Computed values

Formula & System & Method & Remark & d$_{TS}$(C–N) of the bond formed in the reaction [Å] & TS imaginary frequency (lower bound) [cm-1] \\
\hline
pristine cubic TaN(100), distorted & reaction Mo(cht)(CO)3 → MoC10H8O3* (in which its C bonds to the surface's N; Mo(cht)(CO)3 = tricarbonyl(cycloheptatriene)molybdenum), simulation cell cross-section 1.54 nm² & r2SCAN+rVV10 & a structure isn't fully relaxed; the ideal slab's distortion is peculiar to this cell & 1.82 & 496 \\